Q: What does PBE give for the (11-20) surface of TiTa3C3 (R3m) (4.6 Å film)?
A: The density of states within about 0.2 eV of the Fermi level is 0.672 states/eV per atom.

Q: What does LDA give for the (100) W<sub>2</sub>MoSi<sub>6</sub> surface (C2/m) (11.8 Å film)?
A: The density of states within about 0.2 eV of the Fermi level is 0.330 states/eV per atom.

Task: estimate the r2SCAN+rVV10 result for the (010) VWSi<sub>4</sub> surface (Cmmm) (11.7 Å film).
Answer: density of states within about 0.2 eV of the Fermi level 0.538 states/eV per atom

Q: What does vdW-DF give for the (11-20) surface of AgCuAl2 (R3m) (4.3 Å film)?
A: The density of states within about 0.2 eV of the Fermi level is 0.389 states/eV per atom.

Q: What does PBE give for HfZr<sub>2</sub>N<sub>3</sub> (P-3m1)?
A: The density of states within about 0.2 eV of the Fermi level is 0.303 states/eV per atom.

Q: What does r2SCAN give for the (010) TiSi surface (Cmmm) (4.1 Å film)?
A: The density of states within about 0.2 eV of the Fermi level is 0.395 states/eV per atom.

Task: estimate the PBEsol result for the (110) CrTi<sub>3</sub>ZrN<sub>5</sub> surface (I4mm) (6.4 Å film).
Answer: density of states within about 0.2 eV of the Fermi level 0.363 states/eV per atom, spin polarisation near the Fermi level -4.53 % and largest spin moment on one atom 2.291 μB

Task: estimate the vdW-DF-cx result for TiMoN2 (P-3m1) (remark: doubtful).
Answer: density of states within about 0.2 eV of the Fermi level 0.288 states/eV per atom

Task: estimate the RPBE result for the (010) surface of CoCuGaAs (Pmn21) (11.5 Å film).
Answer: density of states within about 0.2 eV of the Fermi level 0.628 states/eV per atom

Task: estimate the LDA result for the (11-20) WC-type NbN surface (P-6m2) (10.2 Å film).
Answer: density of states within about 0.2 eV of the Fermi level 0.468 states/eV per atom

Q: What does PBE give for a (001) thin film of In (about 13 Å thick, with Pd for the outermost In) (remark: doubtful)?
A: The density of states within about 0.2 eV of the Fermi level is 0.458 states/eV per atom.

Task: estimate the PBE result for the (010) LuYNi<sub>2</sub>In surface (Amm2) (7.7 Å film).
Answer: density of states within about 0.2 eV of the Fermi level 0.805 states/eV per atom

Q: What does rev-vdW-DF2 give for a two-dimensional crystal of 3R-NbS<sub>2</sub> (1 layer)?
A: The density of states within about 0.2 eV of the Fermi level is 0.923 states/eV per atom.

Q: What does PBE give for the (100) VTiGe<sub>2</sub> surface (Immm) (7.1 Å film)?
A: The density of states within about 0.2 eV of the Fermi level is 1.072 states/eV per atom.

Q: What does LDA give for the (10-11) SnSb<sub>2</sub>S<sub>2</sub>Te<sub>2</sub> surface (R-3m) (10.6 Å film)?
A: The density of states within about 0.2 eV of the Fermi level is 0.190 states/eV per atom.

Task: estimate the PBE result for the (100) LaAgAl<sub>3</sub> surface (I4mm) (8.7 Å film).
Answer: density of states within about 0.2 eV of the Fermi level 0.627 states/eV per atom

Task: estimate the r2SCAN result for the (100) ThRu<sub>2</sub>Ge<sub>2</sub> surface (I4/mmm) (4.2 Å film).
Answer: density of states within about 0.2 eV of the Fermi level 0.822 states/eV per atom

Q: What does PBE+D3(BJ) give for a two-dimensional crystal of Zr<sub>3</sub>TaTe<sub>8</sub> (P2/m) (2 layers) (remark: doubtful)?
A: The density of states within about 0.2 eV of the Fermi level is 0.479 states/eV per atom.

Task: estimate the PBEsol result for the (10-11) Mn<sub>4</sub>Cu surface (R-3m) (4.2 Å film) (remark: doubtful).
Answer: density of states within about 0.2 eV of the Fermi level 1.368 states/eV per atom

Q: What does PBE give for SrCu2Sb2 (P4/nmm)?
A: The density of states within about 0.2 eV of the Fermi level is 0.299 states/eV per atom.

Q: What does WC give for the (001) Fe<sub>4</sub>Co surface (I4/mmm) (14.1 Å film)?
A: The density of states within about 0.2 eV of the Fermi level is 1.082 states/eV per atom, the spin polarisation near the Fermi level is -32.57 % and the largest spin moment on one atom is 2.850 μB.

Q: What does r2SCAN give for TiNiGeSi (Pmn2<sub>1</sub>)?
A: The density of states within about 0.2 eV of the Fermi level is 0.285 states/eV per atom.

Task: estimate the PBEsol result for the (10-11) surface of PtAs2 (P-3m1) (15.7 Å film).
Answer: density of states within about 0.2 eV of the Fermi level 0.475 states/eV per atom

Task: estimate the optB88-vdW result for the (100) orthorhombic CuSe<sub>2</sub> surface (9.9 Å film).
Answer: density of states within about 0.2 eV of the Fermi level 0.583 states/eV per atom

Q: What does PBE give for the (001) Ni<sub>3</sub>In<sub>2</sub>Sb<sub>2</sub> surface (C2/m) (15.4 Å film)?
A: The density of states within about 0.2 eV of the Fermi level is 0.578 states/eV per atom.

Q: What does RPBE give for the (001) Cu<sub>2</sub>NiSn surface (Cmcm) (6.5 Å film) (remark: doubtful)?
A: The density of states within about 0.2 eV of the Fermi level is 0.603 states/eV per atom.

Q: What does PBE give for the (010) Nb<sub>2</sub>AsP surface (Imm2) (6.9 Å film)?
A: The density of states within about 0.2 eV of the Fermi level is 0.653 states/eV per atom.

Q: What does AM05 give for the (11-20) CaMg surface (R-3m) (7.4 Å film)?
A: The density of states within about 0.2 eV of the Fermi level is 1.045 states/eV per atom.

Q: What does r2SCAN give for a (100) thin film of Ni<sub>2</sub>Ag<sub>3</sub> (about 8 Å thick, with Mg for the outermost Ag)?
A: The density of states within about 0.2 eV of the Fermi level is 0.643 states/eV per atom.

Task: estimate the r2SCAN result for the (100) CoAl<sub>6</sub> surface (C2/m) (12.9 Å film).
Answer: density of states within about 0.2 eV of the Fermi level 0.347 states/eV per atom

Q: What does rSCAN give for a (110) thin film of Au (about 9 Å thick)?
A: The density of states within about 0.2 eV of the Fermi level is 0.299 states/eV per atom.

Q: What does PBE give for the (100) ZrPtSi<sub>2</sub> surface (Pmn2<sub>1</sub>) (4.1 Å film)?
A: The density of states within about 0.2 eV of the Fermi level is 0.490 states/eV per atom.